Computed values

| formula | symmetry | case | functional | remark | result |
|---|---|---|---|---|---|
| rhombohedral LaAlO3 | R-3c | F on O's site next to a vacancy of La, in its lowest form at each charge | DD-r²SCAN | rough, as the host's stress is far from linear; not checked against measurements | minimum eigenvalue of the elastic dipole tensor P(q = -2), electron chemical potential at the VBM (positive for a defect that expands the host) -6.8 eV; intermediate principal value of the elastic dipole tensor (positive = expansive) for charge state -2, Fermi level at the VBM 0.6 eV; most positive principal value of the elastic dipole tensor for charge state -2, Fermi level pinned at the VBM (positive for an expansive defect) 4.6 eV |
| surface formed by adsorbing HCl on bare InP(110) at an areal density of 8.2 nm⁻² | - | removal of one surface atom as InCl(g), 1.47 nm² cell | r²SCAN+rVV10 | not checked against measurements; a rebuilt layer, which a real surface needn't reach; an upper bound | E_removal (easiest site found, any ligands from the surface) 3.14 eV |
| Co | P63/mmc, No. 194 | He at an interstitial site, ferromagnetic, most stable site, He next to 3 Co | RPBE | rough, from a coarse k-mesh | V_rel 8.0 Å^3 |
| Nb2N | P-31m, No. 162 | vanadium replacing Nb | optB86b-vdW on r²SCAN geometries | not checked against measurements | heat of solution of vanadium (references: bulk V and bulk Nb) 0.31 eV |
| CH3CH2OH(ads) → CH2CH2OH(ads) + H(ads) on Me-amd-precovered (2.5 nm⁻²) Ir(111) | - | 1.61 nm² cell, Me-amd: N,N'-dimethylacetamidinate | harmonic transition-state theory on r²SCAN+rVV10//rev-vdW-DF2 | the same calculation in rev-vdW-DF2 missed its lab check on clean surfaces' barriers | lg(k_fwd/s⁻¹) at 200 °C 3.3; lg(k_fwd/s⁻¹) at 300 °C 4.8; lg(k_fwd/s⁻¹) at 400 °C 5.9; log10 of the reverse reaction rate per site in s⁻¹ at unit coverages and 300 °C 4.9 |
| 6-fold site of α-AlF3(01-12) | - | ligand transfer F* + SOCl2 → Cl* + SOFCl, which hands Cl to a top Al atom (originally bonded to 6 F), 1.92 nm² cell | rev-vdW-DF2//r²SCAN+rVV10 | r2SCAN+rVV10 missed its lab check on barriers; a lower path may exist; the saddle may be that of another motion | intrinsic activation energy (relative to the adsorbed reactant) 0.97 eV; E_TS relative to the separated reactants -0.30 eV; reverse barrier from the adsorbed products 0.30 eV; overall barrier height with desorption, max(E_j − E_i) for state j after state i 1.62 eV |
| non-polar orthorhombic (Pbcn) Hf0.5Zr0.5O2 with Se on 3.12% of the anion sites | - | stress-free, one quasi-random Hf16Zr16O62Se2 cell | DFT (PBEsol) | not checked against measurements | shortest cell edge in the pseudocubic setting 5.000 angstrom; intermediate-length cell edge in the pseudocubic setting 5.225 angstrom; pseudocubic long-axis length 5.711 angstrom |
| Ru(CO)4* dissociation to Ru(CO)3* and CO* on Al-precovered, Al-terminated RuAl(100) (14.9 added atoms/nm²) | - | 1.07 nm² cell | RPBE//rev-vdW-DF2 | the layer is metastable; the clean surface's value is doubtful; the top lies below the separated reactants or products | TS energy shift, covered minus clean surface, gas-referenced 0.49 eV |
| PtAl2 | Fm-3m, No. 225 | N at an interstitial site, under 1 bar each of NH3 and H2, if no compound forms | PBEsol on rescaled r²SCAN geometries | not checked against measurements; the lowest interstitial has a host atom off its site, which may take a high barrier to reach; in the undisturbed crystal it would dissolve less, bind to vacancies much more strongly and perhaps move faster | common logarithm of the equilibrium N-to-host atom ratio in solid solution at 100 °C -13.4; common logarithm of the equilibrium N-to-host atom ratio in solid solution at 400 °C -6.4; common logarithm of the equilibrium N-to-host atom ratio in solid solution at 800 °C -2.9 |
| a Ge dangling bond (backed by two Si and one Ge) near the interface of SiO2 on relaxed Si0.5Ge0.5(001) | - | 0.5 Å into the Si0.5Ge0.5 from interface 2, total charge 0, reaction: Ge-H + NH3 → Ge-NH2 + H2 | RPBE | one path at one site in one model; an end point may not be fully relaxed; the path dips below its start; not checked against measurements | barrier for the forward reaction 1.41 eV; reaction energy (negative = exothermic) 1.20 eV |
| oxidation of the Ge–Si bond in Ge(SiH3)2(OH)-SiH3 (a cluster model of SiGe) by aqueous H2O2 in the presence of HF | - | 3 further explicit waters, etchant at 1 mol/L, its parts already together, multistep oxidation | PBE0-D3(BJ)/SMD//B3LYP-D4 | this method missed its lab check; the change with temperature is unreliable; ωB97M-V's barriers for Ge and SiGe are far above those from measured etch rates | log10 k (Eyring, per bond, k in s⁻¹, 80 °C, 1 M preassociated etchant) 0.0 |
| amorphous gallium-zinc oxide (5:1 Ga:Zn) | - | O atom (bonded to 3 Ga at 1.82 to 1.97 Å), defect-free, quenched sample 4 | LAK on r²SCAN geometries | such values missed their lab check; a learned potential made the glass | C_Q (e²qQ/h) of ¹⁷O 4.46 MHz |